DFT results

Within DFT (r2SCAN), Fe₂Ga₅N₇ (Imm2) is found to have a net magnetic moment μ of 0.00 Bohr magnetons per atom. La4ZnO4TeSe2 (I-4m2) was studied in DFT (r2SCAN), where its net magnetic moment μ equals 0.00 Bohr magnetons per atom.